{"formula": "cubic strontium titanium trioxide", "case": "Li on the Ti site (Li_Ti), atoms exchanged with reservoirs of the pure elements", "xc": "rev-vdW-DF2 with HSE06 band edges", "remark": "not checked against measurements", "ΔHf (EF = E_VBM + Eg/2) [eV]": 6.36, "energetically most favorable charge state, Fermi level halfway between VBM and CBM [e]": -3}
{"formula": "HfSiO4", "sg": "I41/amd", "case": "interstitial Au, with the pure elements as reservoirs", "xc": "HSE06 hybrid DFT", "remark": "a lower state may be missing; not checked against measurements", "ΔHf (EF = E_VBM + Eg/2) [eV]": 7.27, "energetically most favorable charge state, Fermi level halfway between VBM and CBM [e]": 1, "energy of formation for net charge +3 with the electron chemical potential at the VBM [eV]": 0.89, "energy of formation for net charge +2 with the electron chemical potential at the VBM [eV]": 2.00, "energy of formation for net charge +1 with the electron chemical potential at the VBM [eV]": 3.65, "energy of formation for net charge -1 with the electron chemical potential at the VBM [eV]": 12.68}
{"formula": "As₂Se₃ (diarsenic triselenide)", "sg": "C2/m, no. 12", "case": "Be on the As site (Be_As), Wyckoff letter i, multiplicity 4, first shell of 6 Se, mean neighbour distance 2.68 Å, atoms exchanged with the pure elements", "xc": "rev-vdW-DF2 with HSE06 band edges", "remark": "not checked against measurements", "ΔHf (EF = E_VBM + Eg/2) [eV]": -0.65, "energetically most favorable charge state, Fermi level halfway between VBM and CBM [e]": -1}
{"formula": "InAl3P4", "sg": "P-43m", "case": "Ir on Al's site, an ordered alloy, in the growth that favours it most, with chemical potentials relative to the elements of -1.21 eV for Ir and -0.86 eV for Al", "xc": "r2SCAN with HSE06 band edges", "remark": "not checked against measurements", "ΔHf (EF = E_VBM + Eg/2) [eV]": 2.93}
{"formula": "ordered Ga₀.₈₇₅Al₀.₁₂₅As", "sg": "F4̄3m, no. 216", "case": "interstitial Li atom (Liᵢ), ordered compound, μi set to the pure elements", "xc": "rev-vdW-DF2 with HSE06 band edges", "remark": "a lower state may be missing; not checked against measurements", "ΔHf (EF = E_VBM + Eg/2) [eV]": -0.36, "energetically most favorable charge state, Fermi level halfway between VBM and CBM [e]": 1}
{"formula": "ordered In₀.₅Al₀.₅P", "sg": "P4̄m2, no. 115", "case": "Sn on the Al site (Sn_Al), atoms exchanged with reservoirs of the pure elements", "xc": "r2SCAN with HSE06 band edges", "remark": "not checked against measurements", "ΔHf (EF = E_VBM + Eg/2) [eV]": 1.56, "energetically most favorable charge state, Fermi level halfway between VBM and CBM [e]": 1}
{"formula": "bromellite (beryllium monoxide)", "case": "Er on the Be site (Er_Be), atoms exchanged with reservoirs of the pure elements", "xc": "rev-vdW-DF2 with HSE06 band edges", "remark": "the guest's 4f shell is frozen; not checked against measurements", "ΔHf (EF = E_VBM + Eg/2) [eV]": 4.03, "energetically most favorable charge state, Fermi level halfway between VBM and CBM [e]": 1}
{"formula": "ordered Mg₀.₂₅Zn₀.₇₅Se", "sg": "P4̄3m, no. 215", "case": "F on the Se site (F_Se), ordered compound, μi set to the pure elements", "xc": "rev-vdW-DF2 with HSE06 band edges", "remark": "not checked against measurements", "ΔHf (EF = E_VBM + Eg/2) [eV]": -1.90, "energetically most favorable charge state, Fermi level halfway between VBM and CBM [e]": 1}
{"formula": "luzonite Ga₀.₇₅Al₀.₂₅As", "case": "interstitial Zn atom (Znᵢ), ordered compound, μi set to the pure elements", "xc": "rev-vdW-DF2 with HSE06 band edges", "remark": "a lower state may be missing; the guest may have taken a host atom's site; not checked against measurements", "ΔHf (EF = E_VBM + Eg/2) [eV]": 2.03, "energetically most favorable charge state, Fermi level halfway between VBM and CBM [e]": 0.00}
{"formula": "CdI2-type hafnium(IV) sulfide", "case": "Re on the Hf site (Re_Hf), atoms exchanged with reservoirs of the pure elements", "xc": "rev-vdW-DF2 with HSE06 band edges", "remark": "not checked against measurements", "ΔHf (EF = E_VBM + Eg/2) [eV]": 4.78, "energetically most favorable charge state, Fermi level halfway between VBM and CBM [e]": 0.00}
{"formula": "cubic La2O3", "sg": "Ia-3", "case": "F on O's site, with the pure elements as reservoirs", "xc": "rev-vdW-DF2 with HSE06 band edges", "remark": "not checked against measurements", "ΔHf (EF = E_VBM + Eg/2) [eV]": -1.25, "energetically most favorable charge state, Fermi level halfway between VBM and CBM [e]": 1}
{"formula": "α-tellurium(IV) oxide", "sg": "P4₁2₁2, no. 92", "case": "Se on the O site (Se_O), best-case growth conditions for incorporation, μ_Se = -0.02 eV and μ_O = -1.58 eV with the elemental standard states as zero", "xc": "r2SCAN with HSE06 band edges", "remark": "not checked against measurements", "ΔHf (EF = E_VBM + Eg/2) [eV]": 1.74}